Computed values

Q: What does TASK give for interstitial H near the interface of Al2O3 on cation-terminated In0.5Ga0.5As(001) (0.6 Å into the amorphous Al2O3 from interface 1, the upper cation-terminated (001) face of In0.5Ga0.5As against Al2O3, bonded to 1 O at charge +1, bonded to 1 O at charge -1) (remark: one site in one model; shallow levels aren't counted)?
A: The sole stable charge state within the In₀.₅Ga₀.₅As band gap is 1 e.